First-principles data

Calculations on triclinic Am<sub>2</sub>SiO<sub>4</sub>(CO<sub>3</sub>) (space group P-1) with r2SCAN yield a magnetic moment of 1.1 μB/atom.
With r2SCAN+rVV10, we obtain for rhombohedral GdHIF (space group R-3m) a magnetic moment of 0.0 μB/atom.
Calculations on Zr6CrSn2 (space group P-62m) with r2SCAN yield a magnetic moment of 0.0 μB/atom.
With r2SCAN+U, we obtain for monoclinic Rb<sub>2</sub>PuI<sub>2</sub>Br<sub>4</sub> (space group C2/m) a magnetic moment of 0.0 μB/atom.
Experiment gives Co2CrGa (L2_1 Heusler, Fm-3m) a saturation moment per atom of 0.752 μB. With r2SCAN, we obtain for Co2CrGa (space group P4/mmm) a magnetic moment of 0.8 μB/atom.
Calculations on orthorhombic Ta<sub>6</sub>V<sub>3</sub>Co<sub>3</sub>C<sub>2</sub> (tantalum vanadium cobalt carbide) (space group Imm2) with r2SCAN yield a magnetic moment of 0.3 μB/atom.
Calculations on cubic Nb-Fe-Al compound NbFe<sub>4</sub>Al (space group F-43m) with r2SCAN yield a magnetic moment of 1.3 μB/atom.
Calculations on CrRuZn2 (space group P4mm) with r2SCAN yield a magnetic moment of 0.0 μB/atom.
With r2SCAN+U, we obtain for Cr6(P3O10)(P2O7)2 (space group P21/m) a magnetic moment of 0.0 μB/atom.
Calculations on triclinic PbUF<sub>7</sub> (lead uranium fluoride) (space group P-1) with r2SCAN+rVV10 yield a magnetic moment of 0.1 μB/atom.
With r2SCAN, we obtain for tetragonal Ca<sub>2</sub>VPt<sub>3</sub>Si<sub>4</sub> (calcium vanadium platinum silicide) (space group P-4m2) a magnetic moment of 0.0 μB/atom.
With r2SCAN+U+rVV10, we obtain for tetragonal potassium pentachlorooxomolybdate(V) (K<sub>2</sub>MoOCl<sub>5</sub>) (space group I4mm) a magnetic moment of 0.0 μB/atom.
Calculations on tetragonal Zr-Fe-Pd compound Zr<sub>2</sub>FePd<sub>9</sub> (space group P4/mmm) with r2SCAN yield a magnetic moment of 0.0 μB/atom.
Calculations on rhombohedral Na<sub>2</sub>GaPuBr<sub>6</sub> (sodium gallium plutonium bromide) (space group R3) with r2SCAN+U yield a magnetic moment of 0.5 μB/atom.
With r2SCAN, we obtain for cubic BaInO<sub>3</sub> (barium indium oxide) (space group Pm-3m) a magnetic moment of 0.2 μB/atom.
With r2SCAN, we obtain for triclinic LaCoN<sub>3</sub> (lanthanum cobalt nitride) (space group P-1) a magnetic moment of 0.0 μB/atom.
With r2SCAN+U, we obtain for Rb3Ni2PaO6 (space group C2/m) a magnetic moment of 0.3 μB/atom.
Calculations on tetragonal Gd<sub>4</sub>UN<sub>5</sub> (gadolinium uranium nitride) (space group I4/m) with r2SCAN yield a magnetic moment of 0.0 μB/atom.
Calculations on tetragonal Ca<sub>2</sub>CoZnN (calcium cobalt zinc nitride) (space group P4/mmm) with r2SCAN yield a magnetic moment of 0.0 μB/atom.
With r2SCAN, we obtain for tetragonal V-Cu-Al compound V<sub>2</sub>CuAl (space group P4/mmm) a magnetic moment of 0.0 μB/atom.
Calculations on monoclinic RbCu<sub>2</sub>F<sub>4</sub> (rubidium copper fluoride) (space group C2/c) with r2SCAN+U yield a magnetic moment of 0.0 μB/atom.
Calculations on monoclinic C<sub>8</sub>H<sub>8</sub>Cl<sub>2</sub>CoN<sub>2</sub>S<sub>2</sub> (space group C2/c) with r2SCAN+rVV10 yield a magnetic moment of 0.1 μB/atom.
Calculations on tetragonal Ti-Fe-Cu compound Ti<sub>3</sub>Fe<sub>2</sub>Cu (space group P4/mmm) with r2SCAN yield a magnetic moment of 0.0 μB/atom.
Calculations on orthorhombic Na<sub>2</sub>LiFeN<sub>2</sub> (sodium lithium iron nitride) (space group Ibam) with r2SCAN+rVV10 yield a magnetic moment of 0.0 μB/atom.
Calculations on MgCr2Se4 (space group Fd-3m) with r2SCAN yield a magnetic moment of 0.9 μB/atom.
Calculations on rhombohedral Cs<sub>6</sub>NpO<sub>6</sub> (cesium neptunium oxide) (space group R-3) with r2SCAN yield a magnetic moment of 0.1 μB/atom.
With r2SCAN+U, we obtain for Sr3CaMn3TiO12 (space group Pma2) a magnetic moment of 0.0 μB/atom.
Calculations on monoclinic Ba<sub>3</sub>YAl<sub>2</sub>O<sub>8</sub> (barium yttrium aluminum oxide) (space group P2/c) with r2SCAN yield a magnetic moment of 0.1 μB/atom.
With r2SCAN+U, we obtain for triclinic SrMn(PO<sub>4</sub>)<sub>2</sub> (space group P-1) a magnetic moment of 0.2 μB/atom.
Calculations on Ba6S5 (space group C2/m) with r2SCAN+rVV10 yield a magnetic moment of 0.1 μB/atom.
Calculations on monoclinic Pd<sub>2</sub>CrSe<sub>6</sub> (palladium chromium selenide) (space group C2/m) with r2SCAN+rVV10 yield a magnetic moment of 0.3 μB/atom.
With r2SCAN+U, we obtain for monoclinic Na<sub>2</sub>HgNiF<sub>6</sub> (sodium mercury nickel fluoride) (space group P2<sub>1</sub>/c) a magnetic moment of 0.0 μB/atom.